Calculated properties

1. CH₃CH(CH₃)OH* → CH₃CH(CH₂)OH* + H* on Ru(0001) precovered with 2.9 PF₃/nm², supercell area of 1.02 nm²: rev-vdW-DF2 length of the breaking C-H bond in the transition state 1.54 angstrom, modulus of the imaginary harmonic frequency of the transition structure on a rigid slab 947 cm-1, transition-state net Bader charge of the adsorbate -0.02 e, ΔE_ZPE‡ for the forward reaction -0.14 eV